Simulation summary

A gain peak (mostly the O-H stretch of weakly hydrogen-bonded OH bonded to Si; the lower in wavenumber of 2 such) in the infrared difference spectrum (after less before, reacting groups only, field normal to the surface, 20 cm-1 line width) of the step O-H* + MoCl5 → O-MoCl4* + HCl on hydroxylated α-cristobalite SiO2(101) (single silanols, 4.9 OH/nm²) (in-plane cell area of 1.6 nm²) was studied in r²SCAN+rVV10 (remark: not checked against measurements; the product may have lower forms), where its IR intensity gain per cell, expressed as a single line of equal peak height equals 150 km/mol. Within RPBE on r²SCAN geometries, the recoil ejection of Cl from the surface of HCl-modified H-Si(110) (originally one H on each top Si, 1.6 HCl/nm² added) (momentum imparted along the outward normal to the topmost atom, Cl, held to the surface by 1 Cl-Si bond, 1.25 nm² surface cell at 0 K) (remark: the same calculation in r2SCAN missed its lab check on differences between elements' cohesive energies) is found to have an unrelaxed binding energy of Cl (cost of removal as a neutral atom, all atoms fixed) of 4.19 eV. Within PBEsol, the band of the C-C stretch of CH bonded to two C, Ir and Pt (mixed with the C-C stretch of CH bonded to two C and Pt; bend of CH bonded to two C, Ir and Pt; one mode per cell) at the reacting site after the step Pt(MeCp)Me3 → C9H15Pt* + H* (Pt(MeCp)Me3 dissociates at a C-H bond of the ring's methyl) on (2×2)-O/Ir(111), 0.25 ML in fcc hollow sites (in-plane cell area of 1.0 nm²) (remark: the product may have lower forms) is found to have a d_avg of the bonds involved in the stretching mode of 1.483 angstrom. A Ru atom (bonded to 10 C) of intact adsorbed Ru(EtCp)2 on amorphous HfO2 with 6.7 F per nm² (coverage 0.84 per nm²) was studied in r²SCAN on r²SCAN+rVV10 geometries (remark: one small patch, and a learned potential made the glass; the surface is metastable, as it has a lower form), where its atoms-in-molecules (AIM) charge on Ru in the ground state equals 0.59 e, its final-state Bader charge of Ru, including the core-hole charge equals 0.36 e and its core-hole-induced increase in the adsorbate's Bader electron count (overestimates CT) equals 0.09. Within rev-vdW-DF2, an ordered monolayer of the phosphonic acid C12H27O3P (R-PO(OH)2 → RPO3* + H2, R = dodecyl) on bare (111)-oriented platinum surface (3.75 molecules per square nanometre, with 1 in the computational cell) (remark: this kind of calculation missed its lab check; such tilts were far too large) is found to have an inclination of the molecular tails to the surface normal of 48 deg. Within PBEsol ΔSCF on r²SCAN+rVV10 geometries, a surface Zn atom (bonded to 4 O; 1.3 Å below the adsorbate-free surface's top heavy atom; one of 3 alike) beside reacted HCOOH (split into OH (on Zn) and CHO (on O and Zn)) on hydroxylated wurtzite ZnO(0001) (5.6 bridging OH/nm²) (surface concentration Γ = 0.92 nm⁻²) (remark: the slab has an unscreened polarization field; the slab's own field lowers the top's lines by roughly 0.2 eV against the substrate's; its calibration, in a metal, may not carry over; other products may be lower) is found to have a Zn 2p3/2 core ionization energy (relative to the vacuum level of the surface with no adsorbate, calibrated using one experimental peak) of 1024.48 eV. Within HSE06 on r²SCAN geometries, an O atom (bonded to 2 In and 2 Zn; 2.98 Å from the defect) at an O vacancy holding one H (charge -1; as H on metal; the missing O was bonded to 1 In and 3 Zn; nearest metals Zn at 1.7 Å, Zn at 1.9 Å, In at 2.0 Å, Zn at 2.1 Å and Zn at 3.3 Å) in amorphous In-Ga-Zn oxide (In:Ga:Zn = 3:1:2) (remark: such values missed their lab check; a learned potential made the glass; it may ionize in a larger cell; metals trap two of the electrons, and in HSE06 such forms are almost never as stable as charge +1) is found to have a ¹⁷O QCC (C_Q) of 3.33 MHz. Within HSE06, the C_Se/V_Se complex (vacancy on the opposite side of the layer) in free-standing monolayer 2H-MoSe2 is found to have a ground-state charge for electron chemical potential at midgap of 0.00 e, a most positive thermodynamically stable charge of 0.00 e and a lowest stable charge state of -1 e. A self-supporting film (orientation (010), thickness 0.39 nm) of Cu3Al in Pmmn (a shorter than b, 3 atomic layers, Al/Cu-terminated on both faces, 300 K, current along [100]) was studied in PBEsol on rescaled r²SCAN geometries (remark: not checked against measurements), where its ballistic conductance per unit width equals 6.35 G₀/nm, its area-normalized ballistic conductance equals 1.28 ×10¹⁵ S/m², its ballistic conductance per unit area relative to bulk equals 1.21 and its σ/σ_bulk (same constant τ) equals 1.05. An O atom (bonded to 1 In, 2 Ga and 1 Zn; 3.56 Å from the defect) at interstitial H (charge -1; as a hydroxyl; nearest metals Ga at 2.5 Å, In at 2.7 Å, Ga at 2.9 Å, In at 2.9 Å and Ga at 3.1 Å) in amorphous In-Ga-Zn oxide (In:Ga:Zn = 2:3:1) was studied in r2SCAN (remark: not checked against measurements; a learned potential made the glass; metals trap two of the electrons, and in HSE06 such forms are almost never as stable as charge +1; without the cell's charged background, about 0.2 eV higher per unit of positive charge; with the core hole its sign may differ), where its O 1s XPS binding energy shift (initial-state approximation) referenced to the mean of all O sites in the defect-free film equals -0.29 eV and its initial-state ΔBE(O 1s) vs. the same atom without the defect equals -0.13 eV. germanium-doped InAlP2 (P-4m2) containing 3.4×10²⁰ cm⁻³ of substitutional Ge_In (3.12% of that sublattice) (ordered alloy, periodic dopants in charge state q = 0, undoped lattice parameters from r2SCAN, w/o SOC) was studied in r2SCAN (remark: not checked against measurements), where its computed majority-spin in-gap impurity band centroid above the valence band edge equals 1.60 eV, its computed lower edge of the majority-spin in-gap impurity band relative to the VBM equals 1.33 eV, its computed highest energy of the dopant-induced gap band in the majority spin channel with respect to the VBM equals 1.71 eV, its in-gap impurity band filling (majority spin) equals 85 %, its dopant (Ge) contribution to the spin-majority defect band in the gap equals 27 % and its contribution from the neighbours of Ge to the impurity band in the band gap (majority spin) equals 41 %. Within LDA, SrTiO3 (perovskite, 8 f.u. cell, 4 Ca in place of Sr) (1 SQS cell, sp. gr. P1, (111) epi film fully strained on SrRuO3) (remark: not checked against measurements; the perovskite cell's tilts and polarity may come from its cation order) is found to have a strain energy E_strain relative to the zero-stress cell of 17.4 meV per formula unit. Within ωB97M-V/SMD//B3LYP-D4, In-As bond breaking by HCl(aq) in InAs modeled as an In(OH)2(H2O)-AsH2 cluster (3 additional explicit water molecules, 1 M preassociated etchant, incoming ligand binds to the metal first) (remark: this method missed its lab check; includes the metal's uptake of water; the metal may hold too few waters) is found to have a G_rel of the first TS (In-Cl forming, In-O breaking) at 25 °C, referenced to the free reactants of -44.5 kJ mol⁻¹ and a relative Gibbs energy of the post-reaction complex (25 °C, separated reactants as zero) of -30.4 kJ mol⁻¹. the GaS/GaS bilayer at 0° twist with its top layer translated halfway from AbbA BccB to AbbA CaaC registry (with +4% biaxial strain applied, stacking notation starts at the bottom, capitals mark anions) was studied in LDA (remark: not checked against measurements), where its energy difference ΔE from the AbbA BccB stacking order equals 18.07 meV per unit cell and its interlayer gap Δz between the interfacial atomic planes equals 3.083 angstrom. A ruthenium-for-cadmium substitution (Ru(Cd)) in sphalerite-type CdTe was studied in r²SCAN+rVV10, where its r_min(Ru–Te), charge state q = +2 equals 2.56 angstrom, its off-center distance of the Ru dopant, charge state +2 equals 0.08 angstrom, its r_min(Ru–Te), charge state q = +1 equals 2.59 angstrom, its off-center distance of the Ru dopant, charge state +1 equals 0.07 angstrom, its r_min(Ru–Te), charge state q = 0 equals 2.61 angstrom and its off-center distance of the Ru dopant, charge state 0 equals 0.02 angstrom. ZrO2 in the centrosymmetric, antipolar orthorhombic Pbca structure (epitaxial constraint: polar phase (011), biaxial strain +3%, orientation chosen by lowest energy for this phase) was studied in r²SCAN+rVV10 (remark: not checked against measurements), where its shortest lattice parameter of the pseudocubic cell equals 5.038 angstrom, its length of the middle pseudocubic axis equals 5.114 angstrom and its longest edge of the pseudocubic cell equals 5.429 angstrom. 1.4×10²¹ cm⁻³ Zn-doped GaAlAs2 (P-4m2 host, Al-site dopant fraction 12.5%) (ordered alloy, periodic dopants in charge state q = 0, undoped lattice parameters from r2SCAN, w/o SOC) was studied in HSE06 on r²SCAN geometries (remark: this method missed its lab check), where its optical band gap widening of the undoped host with the same number of holes in the rigid-band model equals 0.389 eV, its optical effective mass of the undoped host at the same hole concentration in the rigid-band approximation equals 0.494 m_e and its bare plasma frequency ωp of the pristine host under rigid-band p-type doping to the same carrier density equals 1.95 eV. Within a mean-field microkinetic model on RPBE//rev-vdW-DF2 (worse than guessing on published processes), thermal ALD of HfSi on Si-terminated HfSi(210) (axes b < c < a) from HfCp2Cl2, then SiCl4, then H2 (doses: 10 Pa for 2 s then 100 Pa for 10 s then 100 Pa for 10 s, with 5 s purges) (remark: this model missed its lab check; the model has no sink for the precursor's carbon, so any that stays limits growth; some by-products' volatility is assumed; no growth of HfSi, with solid HfC favoured; that may be false, as this functional puts deposition too far uphill) is found to have a net Hf deposition per ALD cycle at 300 °C of 0.00 atoms/nm² and a net Si deposition per ALD cycle at 300 °C of 0.00 atoms/nm². the SiCl3I–MoSi2(110) adsorption system (tetragonal substrate, molybdenum/silicon surface termination) was studied in rev-vdW-DF2, where its shortest Si(adsorbate)–Si(surface) bond length equals 2.50 angstrom, its d(Cl_ads–Mo_surf), shortest equals 2.54 angstrom, its d(I_ads–Mo_surf), shortest equals 2.85 angstrom, its r_max(Cl–Si), adsorbate-internal bonds equals 2.36 angstrom and its Si–I bond distance in the adsorbate equals 2.75 angstrom. Within LAK on r²SCAN geometries, a Ga atom (bonded to 4 O; 3.95 Å from the defect) at an O vacancy holding one H (charge +1; as H on metal; the missing O was bonded to 3 Ga; nearest metals Ga at 1.8 Å, Ga at 1.8 Å, Ga at 2.0 Å, Zn at 2.9 Å and Ga at 3.0 Å) in amorphous GaZnO_x (Ga/Zn = 5/1) (remark: such values missed their lab check; a learned potential made the glass) is found to have a gallium-71 quadrupolar coupling C_Q of 15.6 MHz. Within HSE06, a nitrogen-for-oxygen substitution complexed with an oxygen vacancy defect (N(O)–Vac(O)) in beta-Ga2O3 in C2/m (3-fold Ga-coordinated O site (mean distance 1.91 Å) and 4-fold Ga-coordinated O site (mean distance 2.01 Å), total magnetic moment 0 μB for q = +1 and 1 μB for q = 0, metastable configuration for q = +1) (remark: one charge is never the lowest (negative U)) is found to have an offset ΔQ of the potential energy curve minima for charge states +1 and 0 of 9.53 amu^½ Å and a largest atomic displacement between the +1 and 0 charge states of 1.08 angstrom. an Rh atom dissolved interstitially in amorphous MgAl2O4 (total charge +1, sample mean over the set of cells) was studied in PBEsol on r²SCAN geometries (remark: not checked against measurements; a learned potential made the glass; an electronic state is unsure; a lower path may be missing), where its Em (10 Å, from lowest-energy site) equals 1.94 eV. An aluminum-for-lanthanum substitution complexed with a lanthanum vacancy defect (Al(La)–Vac(La)) in hexagonal La2O3 in P-3m1 (charge -3, C1 but nearly Cs symmetry, local vibrational mode: the 2nd highest of 4) was studied in HSE06 at r²SCAN's lattice (remark: its lab check passed, but had no case like this), where its vibrational frequency in the harmonic approximation equals 667 cm^-1. Within r²SCAN+rVV10, the etch step F2(g) → F (on 1 O) + F (on 2 Zn) (F2 breaking its F-F bond) on unpassivated surface of amorphous InGaZnO4 (simulation cell of 1.16 nm²) (remark: not checked against measurements; one patch of a glass that a learned potential made) is found to have an energy change on adsorption of the intact reactant (negative if bound) of -0.28 eV.